Simulation summary

Task: estimate the optB88-vdW//r²SCAN+rVV10 result for the reaction Hf(NMe2)4 → HfC8H24N4(H)* (in which the surface's O-H bond parts, with what it took from the surface in brackets; Hf(NMe2)4 = tetrakis(dimethylamido)hafnium) at a full inhibitor layer of hexanethiol (bound by HexSH + OH* → C6H13S* + H2O; 4.2 per nm²) on a-HfO2 (6.7 OH/nm²) (surface cell area 1.19 nm²) (remark: not checked against measurements; one patch of a glass that a learned potential made; other bonds change too).
Answer: reaction energy (from the separated reactants to the adsorbed products) -0.59 eV

Q: What does DD-r²SCAN give for a Rh-on-Ga substitution (RhGa) in indium gallium zinc oxide (InGaZnO4) in P2/m, #10 (cation-ordered structure, lowest-energy configuration for each charge state) (remark: the supercell may bias an open shell's anisotropy; not checked against measurements)?
A: The lowest principal value of the elastic dipole (positive if it expands the crystal) (charge 0) is 4.0 eV, the middle principal value of the elastic dipole (positive if it expands the crystal) (charge 0) is 6.6 eV and the highest principal value of the elastic dipole (positive if it expands the crystal) (charge 0) is 7.7 eV.